Calculated properties

V_O–2H complex near the interface of a-Al2O3 on a-In3GaZn2O8, d_int = 0.4 Å (in a-Al2O3, from interface #1) by HSE06 hybrid DFT (remark: one site in one model; one charge is only metastable; the passivant doesn't stay bonded at the defect; its depth differs with its charge; this method missed its lab check) → thermodynamic charge-state transition energy (+4/+2) measured from the valence band top of amorphous In3GaZn2O8 2.76 eV